{"formula": "amorphous SiO2 with a methylated surface, used as a model of SiOCH, having 2.8 Si-CH3 and 1.4 OH per square nanometer", "case": "reaction O-H* + MoO2Br2 → O-MoO2Br* + HBr, 1.45 nm² slab cell, gas phase at 10 Pa", "xc": "transition-state theory on ωB97M-V//r2SCAN+rVV10", "remark": "r2SCAN+rVV10 missed its lab check on sticking probabilities; one patch of a glass that a learned potential made; the slab may have a lower form", "log10 of the site-normalised net rate (s⁻¹) at 150 °C, parallel reactions not considered": -3.7, "log10 of the site-normalised net rate (s⁻¹) at 250 °C, parallel reactions not considered": -3.2, "log10 of the site-normalised net rate (s⁻¹) at 350 °C, parallel reactions not considered": -2.9, "log10 of the site-normalised net rate (s⁻¹) at 450 °C, parallel reactions not considered": -2.7}
{"formula": "clean (0001) facet of Ru", "case": "reaction [C2H5S]* + HfCl4 → Cl* + [C2H5S]HfCl3 at a full inhibitor layer of diethyl disulfide (bound by Et2S2 → 2 C2H5S*; 2.5 per nm²), 1.57 nm² slab cell, gas phase at 10 Pa", "xc": "transition-state theory on rev-vdW-DF2//r2SCAN+rVV10", "remark": "not checked against measurements; no saddle was found; the products lie above the transition state; with estimated vibrations", "log10 of the site-normalised net rate (s⁻¹) at 150 °C, parallel reactions not considered": -8.2, "log10 of the site-normalised net rate (s⁻¹) at 250 °C, parallel reactions not considered": -5.5, "log10 of the site-normalised net rate (s⁻¹) at 350 °C, parallel reactions not considered": -3.7}
{"formula": "β-Si3N4(0001) with 6.0 OH and 6.0 NH per nm²", "case": "reaction C4H12NOSi* + H* → C4H13NOSi at a full inhibitor layer of bis(dimethylamino)dimethylsilane (bound by SiMe2(NMe2)2 + H* → SiC4H12N* + C2H7N; 2.0 per nm²), 1.50 nm² cell", "xc": "transition-state theory on rev-vdW-DF2//r2SCAN+rVV10", "remark": "r2SCAN+rVV10 missed its lab check on layers' densities and losses; the adsorbed product is no minimum; the product isn't quite the equation's; the products lie above the transition state; the slab has a lower form", "log10 of the site-normalised net rate (s⁻¹) at 150 °C, parallel reactions not considered": -27.6, "log10 of the site-normalised net rate (s⁻¹) at 250 °C, parallel reactions not considered": -18.5, "log10 of the site-normalised net rate (s⁻¹) at 350 °C, parallel reactions not considered": -12.3, "log10 of the site-normalised net rate (s⁻¹) at 450 °C, parallel reactions not considered": -7.9}
{"formula": "bare Mo(110)", "case": "reaction Ru(EtCp)2 → Ru(EtCp)* + EtCp* (Ru(EtCp)2 = bis(ethylcyclopentadienyl)ruthenium) at a full inhibitor layer of butanal (bound by butanal → C4H7O* + ½ H2; 5.9 per nm²), 1.54 nm² cell, gas at 10 Pa", "xc": "transition-state theory on optB88-vdW//r2SCAN+rVV10", "remark": "not checked against measurements; a structure isn't fully relaxed; from a constrained structure, not a true saddle; its electronic state is in doubt; the final products' energy is unknown; with estimated vibrations", "log10 of the site-normalised net rate (s⁻¹) at 150 °C, parallel reactions not considered": -91.3, "log10 of the site-normalised net rate (s⁻¹) at 250 °C, parallel reactions not considered": -74.2, "log10 of the site-normalised net rate (s⁻¹) at 350 °C, parallel reactions not considered": -62.5}
{"formula": "OH-terminated amorphous HfO2 (6.7 OH nm⁻²)", "case": "reaction O-H* + HfCp(NMe2)3 → O-Hf(C5H5)(NMe2)2* + HNMe2 (HfCp(NMe2)3 = (cyclopentadienyl)tris(dimethylamido)hafnium) at a full inhibitor layer of acetic acid (bound by AcOH + OH* → C2H3O2* + H2O; 6.7 per nm²), less one molecule per cell,, 1.19 nm² slab cell, gas phase at 10 Pa", "xc": "transition-state theory on r2SCAN+rVV10", "remark": "not checked against measurements; a surface atom is drawn up, over an unknown barrier; from a constrained structure, not a true saddle; one patch of a glass that a learned potential made; other bonds change too; the separated products may be too high; the top may be a constrained point on the way into the layer; with estimated vibrations", "log10 of the site-normalised net rate (s⁻¹) at 150 °C, parallel reactions not considered": -28.2, "log10 of the site-normalised net rate (s⁻¹) at 250 °C, parallel reactions not considered": -24.2, "log10 of the site-normalised net rate (s⁻¹) at 350 °C, parallel reactions not considered": -21.5}
{"formula": "bare W(110)", "case": "reaction HfCp2Me2 → Hf(C5H5)2Me* + Me* (HfCp2Me2 = bis(cyclopentadienyl)dimethylhafnium) at a full inhibitor layer of (dimethylamino)trimethylsilane (bound by SiMe3(NMe2) → SiC5H14N* + ½ H2; 2.0 per nm²), less one molecule per cell,, 1.48 nm² cell, gas at 10 Pa", "xc": "transition-state theory on rev-vdW-DF2//r2SCAN+rVV10", "remark": "not checked against measurements; the product can fall back, so it assumes a further step that takes 1 s; with estimated vibrations", "log10 of the site-normalised net rate (s⁻¹) at 150 °C, parallel reactions not considered": 4.1, "log10 of the site-normalised net rate (s⁻¹) at 250 °C, parallel reactions not considered": 3.2, "log10 of the site-normalised net rate (s⁻¹) at 350 °C, parallel reactions not considered": 0.1}
{"formula": "OH-terminated amorphous Al2O3 (7.2 OH nm⁻²)", "case": "reaction O-H* + MoO2Cl2 → O-MoO2Cl* + HCl at a full inhibitor layer of chlorotrimethylsilane (bound by SiMe3Cl + H* → SiC3H9* + HCl; 2.7 per nm²), less one molecule per cell,, 1.11 nm² slab cell, gas phase at 10 Pa", "xc": "transition-state theory on optB88-vdW//r2SCAN+rVV10", "remark": "not checked against measurements; one patch of a glass that a learned potential made; the slab has a lower form; with estimated vibrations", "log10 of the site-normalised net rate (s⁻¹) at 250 °C, parallel reactions not considered": 0.2, "log10 of the site-normalised net rate (s⁻¹) at 400 °C, parallel reactions not considered": 0.0, "log10 of the site-normalised net rate (s⁻¹) at 550 °C, parallel reactions not considered": -0.1}